Computed values

Q: What does HSE06 on r2SCAN geometries give for an In atom (neighbours O at 2.06, 2.15, 2.18, 2.23 and 2.26 Å; nearest metal Zn at 3.03 Å; 2.23 Å from the defect) at an O vacancy (charge +1; the missing O was bonded to 2 In and 1 Zn; nearest metals In at 2.0 Å, Zn at 2.1 Å, In at 2.2 Å, In at 3.1 Å and In at 3.3 Å) in amorphous In-Zn oxide (In:Zn = 1:1) (remark: a learned potential made the glass; it may ionize in a larger cell; this form is never the stable one in HSE06)?
A: The s-projected atomic spin population (PAW sphere) is 0.007 electrons, the p spin population ρp inside the atom's PAW sphere is 0.006 electrons and the d-projected spin population within the atomic PAW sphere is 0.004 electrons.

Q: What does LAK on r2SCAN geometries give for an O atom (neighbours Ga at 1.84 Å (which has 4 O), Ga at 1.91 Å (3 O), Ga at 1.91 Å (5 O); 2.94 Å from the defect) at an O vacancy (charge +1; the missing O was bonded to 3 Ga; nearest metals Ga at 1.7 Å, Ga at 2.3 Å, Ga at 3.1 Å, Ga at 3.3 Å and Ga at 3.6 Å) in Ga₂O₃ in the amorphous phase (remark: a learned potential made the glass; this form is never the stable one in HSE06)?
A: The s-projected atomic spin population (PAW sphere) is 0.007 electrons and the p spin population ρp inside the atom's PAW sphere is 0.051 electrons.

Q: What does LAK on r2SCAN geometries give for an In atom (neighbours O at 2.06, 2.09, 2.13, 2.23 and 2.26 Å; nearest metal Ga at 3.04 Å; 2.41 Å from the defect) at an O vacancy (charge +1; the missing O was bonded to 3 In and 1 Zn; nearest metals In at 1.9 Å, Zn at 2.2 Å, In at 2.3 Å, In at 2.4 Å and Ga at 3.3 Å) in amorphous multicomponent oxide with In, Ga and Zn cations in a mole ratio of 2:1:1 (remark: a learned potential made the glass; this form is never the stable one in HSE06)?
A: The s-projected atomic spin population (PAW sphere) is 0.017 electrons, the p spin population ρp inside the atom's PAW sphere is 0.018 electrons and the d-projected spin population within the atomic PAW sphere is 0.011 electrons.

Q: What does LAK on r2SCAN geometries give for a Zn atom (neighbours O at 1.93, 1.94 and 2.11 Å; nearest metal In at 3.00 Å; 1.89 Å from the defect) at an O vacancy (charge +1; the missing O was bonded to 2 In, 1 Ga and 1 Zn; nearest metals Ga at 1.8 Å, Zn at 1.9 Å, In at 2.7 Å, In at 2.7 Å and Zn at 3.3 Å) in amorphous multicomponent oxide with In, Ga and Zn cations in a mole ratio of 2:1:2 (remark: a learned potential made the glass; this form is never the stable one in HSE06)?
A: The s-projected atomic spin population (PAW sphere) is 0.048 electrons, the p spin population ρp inside the atom's PAW sphere is 0.046 electrons and the d-projected spin population within the atomic PAW sphere is 0.004 electrons.

Task: estimate the LAK on r2SCAN geometries result for a Zn atom (neighbours O at 1.90, 1.95 and 2.06 Å; H at 1.64 Å; nearest metal Zn at 2.82 Å; 1.64 Å from the defect) at an O vacancy holding one H (charge 0; as H on metal; the missing O was bonded to 1 Ga and 2 Zn; nearest metals Ga at 1.8 Å, Zn at 1.9 Å, Zn at 2.1 Å, Zn at 2.8 Å and Zn at 3.8 Å) in a-InGaZnO₄ (low density, 5.24 g/cc) (remark: a learned potential made the glass; it may ionize in a larger cell; this form is never the stable one in HSE06).
Answer: s-projected atomic spin population (PAW sphere) 0.008 electrons, p spin population ρp inside the atom's PAW sphere 0.011 electrons and d-projected spin population within the atomic PAW sphere 0.008 electrons

Task: estimate the r2SCAN meta-GGA result for an In atom (neighbours O at 2.11, 2.16, 2.17, 2.17, 2.22 and 2.35 Å; nearest metal Zn at 2.95 Å; 3.39 Å from the defect) at an O vacancy holding one H (charge 0; as H on metal; the missing O was bonded to 3 In and 1 Ga; nearest metals Ga at 1.6 Å, In at 2.3 Å, In at 2.5 Å, In at 3.6 Å and Ga at 3.8 Å) in amorphous multicomponent oxide with In, Ga and Zn cations in a mole ratio of 3:1:1 (remark: a learned potential made the glass; it may ionize in a larger cell; this form is never the stable one in HSE06).
Answer: s-projected atomic spin population (PAW sphere) 0.004 electrons, p spin population ρp inside the atom's PAW sphere 0.004 electrons and d-projected spin population within the atomic PAW sphere 0.002 electrons

Task: estimate the LAK on r2SCAN geometries result for a Zn atom (neighbours O at 1.93, 1.94, 1.96 and 1.99 Å; nearest metal Ga at 3.02 Å; 4.93 Å from the defect) at an O vacancy (charge +1; the missing O was bonded to 2 Ga and 2 Zn; nearest metals Ga at 2.2 Å, Ga at 2.3 Å, Zn at 2.4 Å, Zn at 2.6 Å and Ga at 3.5 Å) in amorphous Ga-Zn-O with Ga:Zn = 2:1 (remark: a learned potential made the glass; this form is never the stable one in HSE06).
Answer: s-projected atomic spin population (PAW sphere) 0.002 electrons, p spin population ρp inside the atom's PAW sphere 0.002 electrons and d-projected spin population within the atomic PAW sphere 0.002 electrons

Task: estimate the HSE06 on r2SCAN geometries result for a Ga atom (neighbours O at 1.84, 1.85, 1.85 and 1.89 Å; nearest metal Ga at 3.14 Å; 2.69 Å from the defect) at interstitial H (charge 0; as H on metal; nearest metals Zn at 1.7 Å, Zn at 2.3 Å, In at 2.7 Å, Ga at 2.7 Å and Zn at 3.0 Å) in amorphous multicomponent oxide with In, Ga and Zn cations in a mole ratio of 1:1:2 (remark: a learned potential made the glass; this form is never the stable one in HSE06).
Answer: s-projected atomic spin population (PAW sphere) -0.001 electrons, p spin population ρp inside the atom's PAW sphere -0.002 electrons and d-projected spin population within the atomic PAW sphere -0.001 electrons

Q: What does LAK on r2SCAN geometries give for a Zn atom (neighbours O at 1.92, 1.96, 2.05 and 2.11 Å; H at 2.23 Å; nearest metal Zn at 2.97 Å; 2.23 Å from the defect) at interstitial H (charge 0; as H on metal; nearest metals Zn at 1.7 Å, Zn at 2.2 Å, Zn at 2.6 Å, In at 2.6 Å and Zn at 2.6 Å) in amorphous In-Zn oxide (In:Zn = 1:5) (remark: a learned potential made the glass; this form is never the stable one in HSE06)?
A: The s-projected atomic spin population (PAW sphere) is -0.004 electrons, the p spin population ρp inside the atom's PAW sphere is -0.004 electrons and the d-projected spin population within the atomic PAW sphere is 0.009 electrons.

Q: What does r2SCAN meta-GGA give for a Ga atom (neighbours O at 1.79, 1.82, 1.89 and 1.90 Å; nearest metal Ga at 2.89 Å; 4.72 Å from the defect) at an O vacancy (charge +1; the missing O was bonded to 3 Ga; nearest metals Ga at 1.6 Å, Ga at 2.7 Å, Ga at 2.8 Å, Ga at 3.1 Å and Ga at 3.4 Å) in amorphous Ga-Zn oxide (Ga:Zn = 5:1) (remark: a learned potential made the glass; this form is never the stable one in HSE06)?
A: The s-projected atomic spin population (PAW sphere) is 0.001 electrons, the p spin population ρp inside the atom's PAW sphere is 0.001 electrons and the d-projected spin population within the atomic PAW sphere is 0.000 electrons.

Q: What does LAK on r2SCAN geometries give for a Zn atom (neighbours O at 1.89, 1.94 and 1.98 Å; nearest metal Zn at 2.72 Å; 1.92 Å from the defect) with the most spin in its sphere at an O vacancy (charge +1; the missing O was bonded to 4 Zn; nearest metals Zn at 1.9 Å, Zn at 1.9 Å, Zn at 2.0 Å, Zn at 2.4 Å and Zn at 3.4 Å) in amorphous In-Zn-O with In:Zn = 1:2 (remark: a learned potential made the glass; it may ionize in a larger cell; this form is never the stable one in HSE06)?
A: The s-projected atomic spin population (PAW sphere) is 0.026 electrons, the p spin population ρp inside the atom's PAW sphere is 0.034 electrons and the d-projected spin population within the atomic PAW sphere is 0.011 electrons.

Task: estimate the HSE06 on r2SCAN geometries result for a Zn atom (neighbours O at 1.96, 1.96, 1.99 and 2.07 Å; nearest metal Ga at 3.00 Å; 4.67 Å from the defect) at an O vacancy (charge +1; the missing O was bonded to 1 In and 2 Ga; nearest metals Ga at 1.8 Å, Ga at 2.3 Å, In at 3.3 Å, In at 3.3 Å and Ga at 3.5 Å) in amorphous multicomponent oxide with In, Ga and Zn cations in a mole ratio of 1:2:1 (remark: a learned potential made the glass; this form is never the stable one in HSE06).
Answer: s-projected atomic spin population (PAW sphere) 0.005 electrons, p spin population ρp inside the atom's PAW sphere 0.003 electrons and d-projected spin population within the atomic PAW sphere 0.001 electrons

Q: What does LAK on r2SCAN geometries give for a Ga atom (neighbours O at 1.82, 1.85, 1.86 and 1.92 Å; nearest metal In at 3.01 Å; 4.53 Å from the defect) at an O vacancy (charge +1; the missing O was bonded to 2 In, 1 Ga and 1 Zn; nearest metals In at 2.0 Å, In at 2.0 Å, Ga at 2.2 Å, Zn at 2.5 Å and Zn at 3.6 Å) in amorphous multicomponent oxide with In, Ga and Zn cations in a mole ratio of 1:3:2 (remark: a learned potential made the glass; this form is never the stable one in HSE06)?
A: The s-projected atomic spin population (PAW sphere) is 0.008 electrons, the p spin population ρp inside the atom's PAW sphere is 0.008 electrons and the d-projected spin population within the atomic PAW sphere is 0.001 electrons.

Task: estimate the LAK on r2SCAN geometries result for an In atom (neighbours O at 2.10, 2.16, 2.18, 2.21 and 2.48 Å; nearest metal Zn at 3.11 Å; 5.29 Å from the defect) at an O vacancy holding one H (charge 0; as H on metal; the missing O was bonded to 2 In, 1 Ga and 1 Zn; nearest metals Zn at 2.0 Å, In at 2.3 Å, In at 2.3 Å, Ga at 2.3 Å and Ga at 3.3 Å) in amorphous multicomponent oxide with In, Ga and Zn cations in a mole ratio of 4:1:1 (remark: a learned potential made the glass; it may ionize in a larger cell; this form is never the stable one in HSE06).
Answer: s-projected atomic spin population (PAW sphere) 0.034 electrons, p spin population ρp inside the atom's PAW sphere 0.025 electrons and d-projected spin population within the atomic PAW sphere 0.008 electrons

Q: What does LAK on r2SCAN geometries give for an O atom (neighbours Ga at 1.89 Å (which has 3 O), Ga at 1.93 Å (4 O), Ga at 2.09 Å (5 O), In at 2.35 Å (6 O); 3.69 Å from the defect) at an O vacancy holding one H (charge 0; as H on metal; the missing O was bonded to 2 Ga; nearest metals Ga at 1.6 Å, Ga at 1.9 Å, Ga at 2.6 Å, In at 3.2 Å and Ga at 3.5 Å) in amorphous In-Ga oxide (In:Ga = 1:2) (remark: a learned potential made the glass; it may ionize in a larger cell; this form is never the stable one in HSE06)?
A: The s-projected atomic spin population (PAW sphere) is 0.006 electrons and the p spin population ρp inside the atom's PAW sphere is 0.053 electrons.

Task: estimate the HSE06 on r2SCAN geometries result for an In atom (neighbours O at 2.08, 2.12, 2.14 and 2.15 Å; H at 1.86 Å; nearest metal Zn at 3.13 Å; 1.86 Å from the defect) at an O vacancy holding two H (charge +1; as two H on metals; the missing O was bonded to 2 In and 2 Zn; nearest metals Zn at 2.1 Å, In at 2.3 Å, In at 2.5 Å, In at 3.0 Å and Zn at 3.3 Å) in amorphous In-Zn-O with In:Zn = 2:1 (remark: a learned potential made the glass; the structure isn't a minimum in HSE06; this form is never the stable one in HSE06).
Answer: s-projected atomic spin population (PAW sphere) -0.007 electrons, p spin population ρp inside the atom's PAW sphere 0.000 electrons and d-projected spin population within the atomic PAW sphere 0.013 electrons

Q: What does r2SCAN meta-GGA give for a Ga atom (neighbours O at 1.83, 1.86 and 1.96 Å; H at 2.20 Å; nearest metal Ga at 3.01 Å; 1.87 Å from the defect) with the most spin in its sphere at an O vacancy holding two H (charge +1; as H2; the missing O was bonded to 3 Ga; nearest metals Ga at 1.9 Å, Ga at 2.4 Å, Ga at 2.8 Å, Ga at 3.0 Å and Ga at 3.2 Å) in amorphous multicomponent oxide with In, Ga and Zn cations in a mole ratio of 1:4:1 (remark: a learned potential made the glass; this form is never the stable one in HSE06)?
A: The s-projected atomic spin population (PAW sphere) is 0.175 electrons, the p spin population ρp inside the atom's PAW sphere is 0.134 electrons and the d-projected spin population within the atomic PAW sphere is 0.000 electrons.

Task: estimate the r2SCAN meta-GGA result for an O atom (neighbours Zn at 2.07 Å (which has 4 O), In at 2.10 Å (5 O), Zn at 2.11 Å (5 O), In at 2.12 Å (4 O); 2.76 Å from the defect) at an O vacancy (charge +1; the missing O was bonded to 3 In and 1 Zn; nearest metals In at 2.3 Å, Zn at 2.5 Å, In at 2.5 Å, In at 2.6 Å and In at 3.0 Å) in amorphous multicomponent oxide with In, Ga and Zn cations in a mole ratio of 1:3:6 (remark: a learned potential made the glass; it may ionize in a larger cell; this form is never the stable one in HSE06).
Answer: s-projected atomic spin population (PAW sphere) 0.009 electrons and p spin population ρp inside the atom's PAW sphere 0.061 electrons

Q: What does HSE06 on r2SCAN geometries give for an O atom (neighbours Zn at 1.94 Å (which has 4 O), Zn at 1.97 Å (4 O), Zn at 2.00 Å (4 O), In at 2.21 Å (4 O); 2.72 Å from the defect) at an O vacancy (charge +1; the missing O was bonded to 2 In and 2 Zn; nearest metals In at 1.8 Å, Zn at 2.3 Å, In at 2.6 Å, Zn at 3.2 Å and Zn at 3.3 Å) in amorphous In-Zn-O with In:Zn = 1:3 (remark: a learned potential made the glass; it may ionize in a larger cell; this form is never the stable one in HSE06)?
A: The s-projected atomic spin population (PAW sphere) is 0.007 electrons and the p spin population ρp inside the atom's PAW sphere is 0.056 electrons.

Q: What does r2SCAN meta-GGA give for an O atom (neighbours Ga at 1.86 Å (which has 4 O), In at 2.12 Å (4 O), In at 2.44 Å (6 O), In at 2.49 Å (6 O); 2.95 Å from the defect) at an O vacancy (charge +1; the missing O was bonded to 3 In and 1 Ga; nearest metals Ga at 1.5 Å, In at 1.9 Å, In at 2.3 Å, In at 2.9 Å and Ga at 3.7 Å) in amorphous multicomponent oxide with In, Ga and Zn cations in a mole ratio of 3:2:1 (remark: a learned potential made the glass; this form is never the stable one in HSE06)?
A: The s-projected atomic spin population (PAW sphere) is 0.004 electrons and the p spin population ρp inside the atom's PAW sphere is 0.081 electrons.

Task: estimate the HSE06 on r2SCAN geometries result for an O atom (neighbours Zn at 2.10 Å (which has 5 O), In at 2.10 Å (5 O), In at 2.20 Å (5 O), In at 2.27 Å (6 O); 2.49 Å from the defect) at interstitial H (charge 0; as H on metal; nearest metals Zn at 1.8 Å, In at 2.4 Å, Ga at 2.7 Å, In at 3.0 Å and Ga at 3.1 Å) in amorphous multicomponent oxide with In, Ga and Zn cations in a mole ratio of 10:1:1 (remark: a learned potential made the glass; this form is never the stable one in HSE06).
Answer: s-projected atomic spin population (PAW sphere) 0.002 electrons and p spin population ρp inside the atom's PAW sphere 0.059 electrons

Task: estimate the r2SCAN meta-GGA result for a Zn atom (neighbours O at 1.85, 2.02 and 2.07 Å; H at 1.67 Å; nearest metal Ga at 2.75 Å; 1.67 Å from the defect) at interstitial H (charge 0; as H on metal; nearest metals Zn at 1.7 Å, Zn at 1.8 Å, Zn at 3.1 Å, Zn at 3.3 Å and Ga at 3.3 Å) in amorphous Ga-Zn-O with Ga:Zn = 1:5 (remark: a learned potential made the glass; the structure isn't a minimum in HSE06; this form is never the stable one in HSE06).
Answer: s-projected atomic spin population (PAW sphere) 0.002 electrons, p spin population ρp inside the atom's PAW sphere 0.013 electrons and d-projected spin population within the atomic PAW sphere 0.036 electrons

Q: What does r2SCAN meta-GGA give for an H atom (neighbours Ga at 1.69 Å (which has 3 O), Zn at 1.75 Å (3 O); nearest O at 2.65 and 2.75 Å) at an O vacancy holding one H (charge 0; as H on metal; the missing O was bonded to 1 Ga and 2 Zn; nearest metals Ga at 1.8 Å, Zn at 1.9 Å, Zn at 2.1 Å, Zn at 3.0 Å and Ga at 3.4 Å) in amorphous Ga-Zn-O with Ga:Zn = 1:2 (remark: a learned potential made the glass; this form is never the stable one in HSE06)?
A: The s-projected atomic spin population (PAW sphere) is 0.000 electrons.

Q: What does r2SCAN meta-GGA give for an In atom (neighbours O at 2.07, 2.07, 2.16, 2.19 and 2.26 Å; nearest metal Ga at 3.02 Å; 2.3 Å from the defect) at an O vacancy (charge +1; the missing O was bonded to 1 In and 2 Ga; nearest metals Ga at 1.8 Å, In at 2.3 Å, Ga at 2.6 Å, Ga at 3.4 Å and Ga at 3.8 Å) in amorphous multicomponent oxide with In, Ga and Zn cations in a mole ratio of 2:3:1 (remark: a learned potential made the glass; this form is never the stable one in HSE06)?
A: The s-projected atomic spin population (PAW sphere) is 0.012 electrons, the p spin population ρp inside the atom's PAW sphere is 0.008 electrons and the d-projected spin population within the atomic PAW sphere is 0.003 electrons.